crystal  symmetry  functional  strongest infrared line [cm-1]  strongest infrared line's intensity [km/mol]  total infrared intensity [km/mol]  highest polar longitudinal frequency [cm-1]
Bi2MgPtO6  P21/c  r2SCAN  366  1072  8291  628
hexagonal Ca4Zn3F14  P-62m  r2SCAN  181  1482  5394  544
La2WO6  Pmn21  r2SCAN  334  1679  10179  913
orthorhombic MnInGaO4  Imma  r2SCAN+U and HSE06  376  754  4586  667